Calculated properties

PBEsol on r2SCAN geometries run on amorphous TaB2 with one Ta atom replaced by Li, mean value over the sites sampled (remark: not checked against measurements; a learned potential made the glass; sites were chosen for an easy hop of the host's atom) finished: binding energy to a neighboring Ta vacancy (positive = attractive) = -0.11 eV, migration barrier into a neighboring Ta vacancy = 0.41 eV, activation energy offset from tantalum self-diffusion by vacancy hopping (migration energy difference minus vacancy binding energy) = -1.78 eV
RPBE on r2SCAN geometries run on amorphous Ta50N32O18 with one Ta atom replaced by Na, mean value over the sites sampled (remark: not checked against measurements; a learned potential made the glass; only 2 sites gave a value; sites were chosen for an easy hop of the host's atom) finished: binding energy to a neighboring Ta vacancy (positive = attractive) = 0.03 eV, activation energy offset from tantalum self-diffusion by vacancy hopping (migration energy difference minus vacancy binding energy) = -1.69 eV
DFT-r2SCAN run on Bi on Ta's site in amorphous Cu50Ta50, mean over sites (remark: not checked against measurements; a learned potential made the glass; only 2 sites gave a value; sites were chosen for an easy hop of the host's atom) finished: binding energy to a neighboring Ta vacancy (positive = attractive) = 0.64 eV
DFT-r2SCAN run on amorphous TaB2 with one Ta atom replaced by Sb, mean value over the sites sampled (remark: not checked against measurements; a learned potential made the glass; sites were chosen for an easy hop of the host's atom) finished: binding energy to a neighboring Ta vacancy (positive = attractive) = 0.63 eV